DFT results

Calculations on a pair made of a magnesium atom occupying an indium lattice site and a gallium atom occupying an indium lattice site (Mg_In–Ga_In) in bixbyite In₂O₃ [Ia-3] (charge 0, spin 1/2, on the In site with 6 O at a mean 2.18 Å and the In site with 6 O at a mean 2.19 Å, about C1 symmetry, nucleus: In with 6 O at 2.11 to 2.33 Å, 2.33 Å from the atom with the most spin) with DD-PBE0 on HSE06 geometries (remark: a lower, rearranged state exists; the isotropic part lacks core polarization) yield a ¹¹⁵In isotropic hyperfine constant of -51.1 MHz and a ¹¹⁵In dipolar hyperfine coupling T (A∥ = A_iso + 2T) of -2.45 MHz.